Q: What does DFT (r2SCAN) give for D019 Ti3In in P6_3/mmc?
A: The density is 5.96 g/cm³, the energy above competing phases is 21 meV/atom and the cohesive energy is 4.28 eV/atom.

Q: What does DFT (r2SCAN) give for RhPd4GaPb2 in I4/mcm?
A: The density is 11.98 g/cm³, the energy above competing phases is 139 meV/atom, the cohesive energy is 4.06 eV/atom and the states at Fermi level is 0.39 per eV per atom.

Q: What does r2SCAN+rVV10 give for ordered AuBr0.5Cl0.5 in Cmm2?
A: The density is 8.13 g/cm³, the energy above competing phases is 19 meV/atom and the cohesive energy is 2.80 eV/atom.

Q: What does r2SCAN+rVV10 give for Mo2O6·H2O in Cmc21?
A: The density is 3.89 g/cm³, the energy above competing phases is 31 meV/atom and the cohesive energy is 5.11 eV/atom.

Q: What does DFT (r2SCAN) give for Cr8Al3B6 in Cmmm?
A: The density is 5.48 g/cm³, the energy above competing phases is 12 meV/atom, the cohesive energy is 4.82 eV/atom and the states at Fermi level is 0.37 per eV per atom.

Task: estimate the r2SCAN+rVV10 result for BaSr2PbSe4 in Pmmm.
Answer: density 5.50 g/cm³, energy above competing phases 21 meV/atom and cohesive energy 4.44 eV/atom

When AlWO4 (C2/m) is measured, the density is 7.69 g/cm³ (single crystal).
Q: What does r2SCAN+rVV10 give for AlWO4 in C2/m?
A: The density is 7.73 g/cm³ and the cohesive energy is 6.68 eV/atom.

Q: What does DFT (r2SCAN) give for antiperovskite Sc3AlC in Pm-3m?
A: The density is 3.16 g/cm³, the energy above competing phases is -144 meV/atom and the states at Fermi level is 0.09 per eV per atom.

Measurements on Li2HfO3 (Cc) find a density of 6.54 g/cm³ (directly measured, not X-ray density).
Task: estimate the DFT (r2SCAN) result for Li2HfO3 in C2/c.
Answer: density 6.70 g/cm³, energy above competing phases -23 meV/atom and cohesive energy 6.01 eV/atom

Task: estimate the r2SCAN+U result for Sr2CoTaO6 in Fm-3m.
Answer: density 7.23 g/cm³ and energy above competing phases -21 meV/atom

Task: estimate the DFT (r2SCAN) result for BaCu2As2 in P4/nmm.
Answer: density 6.91 g/cm³, energy above competing phases 18 meV/atom, cohesive energy 3.72 eV/atom and states at Fermi level 0.35 per eV per atom

Task: estimate the r2SCAN+rVV10 result for TmAgS2 in Pmc21.
Answer: density 5.58 g/cm³

Task: estimate the DFT (r2SCAN) result for PdCuSn2 in P-3m1.
Answer: density 8.75 g/cm³, cohesive energy 3.87 eV/atom and states at Fermi level 0.312 per eV per atom

Q: What does DFT (r2SCAN) give for Mg3Cu2Sn3 in P3m1?
A: The density is 5.36 g/cm³, the energy above competing phases is 72 meV/atom, the cohesive energy is 2.96 eV/atom and the states at Fermi level is 0.30 per eV per atom.

Experiment gives GaSbO4 (tetragonal, P42/mnm) a density of 6.57 g/cm³ (powder, from lattice parameters, X-ray density).
Task: estimate the DFT (r2SCAN) result for GaSbO4 in I4_1md.
Answer: density 6.58 g/cm³, energy above competing phases -102 meV/atom and cohesive energy 4.59 eV/atom

Task: estimate the DFT (PBEsol) result for RbGaH4 in P4/nmm.
Answer: density 2.78 g/cm³

Experiment gives CuZn2 (danbaite, cubic) a density of 7.36 g/cm³ (calculated from cell, X-ray).
Q: What does DFT (r2SCAN) give for CuZn2 in I4_1/amd (no spin)?
A: The density is 8.35 g/cm³, the cohesive energy is 2.35 eV/atom and the states at Fermi level is 0.209 per eV per atom.

Task: estimate the DFT (r2SCAN) result for LiSnP in R3m.
Answer: density 3.69 g/cm³, energy above competing phases 37 meV/atom and cohesive energy 3.11 eV/atom

Q: What does DFT (r2SCAN) give for Zn2Mo3O8 in P2_13?
A: The density is 6.03 g/cm³, the energy above competing phases is 81 meV/atom and the cohesive energy is 5.19 eV/atom.

Q: What does DFT (r2SCAN) give for D03 YMg3?
A: The density is 2.75 g/cm³, the energy above competing phases is -1 meV/atom, the cohesive energy is 2.41 eV/atom and the states at Fermi level is 0.45 per eV per atom.

Measurements on NaNbO3 (orthorhombic, Pbcm) find a density of 4.55 g/cm³.
Task: estimate the DFT (r2SCAN) result for ilmenite-type NaNbO3 in R-3.
Answer: density 4.25 g/cm³, energy above competing phases -49 meV/atom and cohesive energy 5.95 eV/atom

Task: estimate the DFT (r2SCAN) result for HfTaTc in Cmcm.
Answer: density 14.36 g/cm³, cohesive energy 7.26 eV/atom and states at Fermi level 0.77 per eV per atom

Q: What does DFT (r2SCAN) give for Li2(BF4)(BH4) in P-4?
A: The density is 1.49 g/cm³, the energy above competing phases is 52 meV/atom and the cohesive energy is 4.12 eV/atom.

When VSi2 (P6222) is measured, the density is 4.71 g/cm³ (CrSi2 type, X-ray density).
Task: estimate the DFT (r2SCAN) result for C40 VSi2 in P6222.
Answer: density 4.75 g/cm³, energy above competing phases -115 meV/atom, cohesive energy 5.13 eV/atom and states at Fermi level 0.52 per eV per atom

Q: What does r2SCAN+rVV10 give for NbTe in Pmmn (no spin)?
A: The density is 8.64 g/cm³, the cohesive energy is 4.82 eV/atom and the states at Fermi level is 0.886 per eV per atom.

Q: What does DFT (r2SCAN) give for BiGaO3 in Cm?
A: The density is 8.33 g/cm³, the energy above competing phases is 28 meV/atom and the cohesive energy is 4.40 eV/atom.

Task: estimate the DFT (r2SCAN) result for Ba3SnN in P6_3/mmc.
Answer: density 5.23 g/cm³, energy above competing phases 10 meV/atom, cohesive energy 3.57 eV/atom and states at Fermi level 0.63 per eV per atom

Q: What does r2SCAN+rVV10 give for RbCa2ScO4 in Cmmm?
A: The density is 4.05 g/cm³, the energy above competing phases is 70 meV/atom and the cohesive energy is 5.68 eV/atom.

Task: estimate the DFT (PBEsol) result for La3NiN in Pnma.
Answer: density 7.19 g/cm³ and states at Fermi level 0.78 per eV per atom

Task: estimate the r2SCAN+rVV10 result for K2MgGeSe4 in I-42m.
Answer: density 3.86 g/cm³, energy above competing phases -16 meV/atom and cohesive energy 3.46 eV/atom

Task: estimate the DFT (r2SCAN) result for RaBaBi in I4/mmm.
Answer: density 6.59 g/cm³, energy above competing phases 71 meV/atom, cohesive energy 2.82 eV/atom and states at Fermi level 0.43 per eV per atom

Task: estimate the DFT (r2SCAN) result for YbNiN in P42/mmc.
Answer: density 9.75 g/cm³, energy above competing phases 88 meV/atom, cohesive energy 4.78 eV/atom and states at Fermi level 0.94 per eV per atom